Formula; System; Functional; Remark; O 1s binding energy shift in the initial-state approximation, relative to the O mean in the pristine film [eV]; Initial-state O 1s core-level shift (CLS) from the same atom's binding energy in the pristine structure [eV]
InGaZnO4 (amorphous, low density, 5.24 g/cm³); "O atom (bonded to 2 In and 1 Ga; 2.83 Å from the defect) at an O vacancy holding one H (charge -1; as H on metal; the missing O was bonded to 2 In and 2 Zn; nearest metals Zn at 2.1 Å, In at 2.2 Å, In at 2.3 Å, Zn at 2.3 Å and Ga at 3.4 Å)"; r²SCAN; "not checked against measurements; a learned potential made the glass; it may ionize in a larger cell; metals trap two of the electrons, and in HSE06 such forms are almost never as stable as charge +1; without the cell's charged background, about 0.2 eV higher per unit of positive charge; with the core hole its sign may differ"; 0.22; -0.05